r2SCAN gives BaPt2BiSb in P2_1/m, #11 a mean interatomic distance between barium and its 17 nearest neighbouring atoms of 3.660 angstrom.

r2SCAN gives BaCaPt4Bi2Sb2 in P21/m (2 + 2 superlattice) a mean interatomic distance between barium and its 17 nearest neighbouring atoms of 3.660 angstrom and a mean interatomic distance between calcium and its 17 nearest neighbouring atoms of 3.620 angstrom.